First-principles data

crystal  symmetry  system  theory  ionization energy [eV]
Ruddlesden-Popper Sr2TiO4  I4/mmm  (001) surface, ending in O over Sr, from the bulk band edges  DFT (r2SCAN)  4.1
SrCu2O2  I41/amd  (001) surface, ending in half a plane of SrO2 over 2 Cu, from the bulk band edges  DFT (r2SCAN)  3.6
AgAlTeSe (011)  I2_12_12_1  Se termination above Al, from the bulk band edges  hybrid DFT (HSE06)  6.2
Sr2Ca2P2O  I4/mmm  (103) surface, ending in half a plane of Sr2Ca over P, from the bulk band edges  DFT (r2SCAN)  2.0